* Ba$_4$SrPbN$_2$Bi$_2$ (Cmmm): SevenNet-0 (machine-learned potential) V/N 33 Å^3/atom
* antiperovskite Sr$_3$SnO (Pm-3m): mBJ (remark: doubtful: the gap is so narrow that the bands may be crossed or inverted) calculated direct gap E$_g$,dir 0.133 eV
* Sn$_3$ZrS$_4$Se$_4$ (P2/m): r²SCAN+D3(BJ) avg. NN distance at the Zr site (6 neighbors) 2.660 Å
* ZnHg$_3$STe$_3$ (Pmm2): Stillinger-Weber (force field) V/N 30 Å^3/atom
* KNaTa2O6 (Amm2), at 10 GPa: optB88-vdW calculated bandgap 2.2 eV
* As$_2$S$_2$Se (R-3m), (0001) biaxial strain, ε = -0.75%: rev-vdW-DF2 calculated bandgap 0.7 eV; vs measured: unstrained As2S2Se (amorphous): optical gap 2.1 eV
* KAlSTe (I2$_1$2$_1$2$_1$): DFT (LDA) (remark: doubtful: it includes the strain energy of another functional's geometry) enthalpy of formation -1.0 eV/atom
* In$_3$GaAs$_2$Sb$_2$ (Pmm2): PET-OMat-S (machine-learned potential) Hill-averaged shear modulus G$_H$ 22.07 GPa, VRH-averaged elastic modulus E 56.67 GPa, Poisson's ratio (Voigt–Reuss–Hill average) 0.284, Vickers hardness predicted by an empirical model 3.333 GPa, longitudinal acoustic velocity (polycrystalline average) 3.702 km/s, polycrystalline transverse sound velocity 2.035 km/s